DFT results

tetragonal tantalum beryllium arsenide (Ta₅Be₂As) in I4/mcm, tetragonal, (100) facet, slab: large; RPBE; RPBE ΔE_ads(*O): -2.782 eV
orthorhombic lanthanum ruthenium boride (LaRu₂B₂) in Fddd, orthorhombic, (111) facet; RPBE; RPBE ΔE_ads(*O): -1.54 eV
orthorhombic hafnium tantalum boride (HfTaB₃) in Cmcm, orthorhombic, (131) facet; RPBE; RPBE ΔE_ads(*O): -2.121 eV
tetragonal strontium palladium telluride (SrPd₄Te₂) in P4₂/mnm, tetragonal, (211) facet; RPBE; RPBE ΔE_ads(*O): 1.122 eV; RPBE Ead(OOH): 3.11 eV; DFT-RPBE adsorption energy of atomic oxygen minus that of OOH: -1.99 eV
orthorhombic intermetallic TaW₃ in Immm, orthorhombic; RPBE (remark: −2.10 eV and −1.96 eV on other faces); RPBE ΔE_ads(*O): -1.72 eV
trigonal barium aluminum germanide (BaAl₂Ge₂) in P-3m1, trigonal, (10-11) facet; RPBE; RPBE ΔE_ads(*O): -0.331 eV
B2 MnNi in Pm-3m, (110) surface; RPBE; RPBE ΔE_ads(*O): -0.53 eV
orthorhombic yttrium aluminum germanide (YAlGe) in Cmcm, orthorhombic, (130) facet; RPBE; RPBE ΔE_ads(*O): -1.628 eV
tetragonal intermetallic Fe₄Co in I4/mmm, tetragonal, (110) facet; RPBE; RPBE ΔE_ads(*O): -0.67 eV; RPBE ΔE_ads(*C): 1.25 eV; difference in energy of adsorption (C minus O) at the GGA-RPBE level: 1.92 eV
tetragonal tantalum germanide (Ta₅Ge₃) in I4/mcm, tetragonal, (213) facet; RPBE; RPBE ΔE_ads(*O): -2.43 eV; RPBE Ead(CO): -2.21 eV; DFT-RPBE adsorption energy of atomic oxygen minus that of CO: -0.22 eV
Zr2NiP in P21/m, (10-1) surface; RPBE; RPBE ΔE_ads(*O): -1.57 eV; RPBE ΔE_ads(*N): -1.26 eV; difference in energy of adsorption (N minus O) at the GGA-RPBE level: 0.312 eV
cubic intermetallic Fe₃Sn₇ in Im-3m, cubic, (100) facet; RPBE (remark: relaxed again into space group I4/mmm); RPBE ΔE_ads(*O): 0.71 eV; RPBE Ead(CO): -1.68 eV; DFT-RPBE adsorption energy of atomic oxygen minus that of CO: 2.39 eV